reaction NH3* → NH2* + H* on Ru(0001) precovered with 1.3 chd per nm², 1.59 nm² cell, chd: 1,3-cyclohexadiene by r²SCAN+rVV10//rev-vdW-DF2 (remark: the same calculation in rev-vdW-DF2 missed its lab check on clean surfaces' barriers; the search may have missed a lower arrangement of the layer) → activation energy (E_a) relative to the adsorbed reactant state 1.23 eV, E_a,rev (from separately adsorbed products) 1.50 eV
reaction Ti(CH3CH(CH3)O)(CH3C(CH3)O)* → Ti(CH3CH(CH3)O)* + CH3C(CH3)O* on Al-terminated Al3Ti(110) by optB88-vdW//rev-vdW-DF2 (remark: the same calculation in rev-vdW-DF2 missed its lab check; the program warned about an electronic state; the saddle has no imaginary mode on a rigid slab) → activation energy (E_a) relative to the adsorbed reactant state 1.34 eV
C₂H₅* decomposition to CH₃* + CH₂* on an Ni-terminated δ-Ni₂Si(100) slab with axes labelled so that b < a < c by r²SCAN+rVV10//rev-vdW-DF2 (remark: the same calculation in rev-vdW-DF2 missed its lab check) → activation energy (E_a) relative to the adsorbed reactant state 1.02 eV
*CH₃ → *CH₂ + *H on Mo₃Si(110) (Si-terminated) by optB88-vdW//rev-vdW-DF2 (remark: the same calculation in rev-vdW-DF2 missed its lab check) → activation energy (E_a) relative to the adsorbed reactant state 0.94 eV
SiCl₂I₂_ad → SiClI₂_ad + Cl_ad on PtSi (011) (Si-terminated, axes b < a < c) by optB88-vdW//rev-vdW-DF2 (remark: the same calculation in rev-vdW-DF2 missed its lab check; a pose with a barely broken bond is lower; further bonds break past the saddle) → activation energy (E_a) relative to the adsorbed reactant state 0.33 eV
loss of one H atom from adsorbed CH₂NH₂ to the Rh(111) surface, leaving CHNH₂* and H* by rev-vdW-DF2 (remark: this method missed its lab check) → activation energy (E_a) relative to the adsorbed reactant state 0.49 eV
the reaction Ti(N(CH3)2)3(Cp)* → Ti(N(CH3)2)2(Cp)* + N(CH3)2* on N/Ti-terminated TiN(100) by r²SCAN+rVV10//rev-vdW-DF2 (remark: the same calculation in rev-vdW-DF2 missed its lab check) → activation energy (E_a) relative to the adsorbed reactant state 0.82 eV, transition-state energy referenced to the vapor-phase reactant -0.32 eV
the reaction HCO* → CO* + H* on Al/Rh-terminated RhAl(110) by RPBE//rev-vdW-DF2 → activation energy (E_a) relative to the adsorbed reactant state 0.70 eV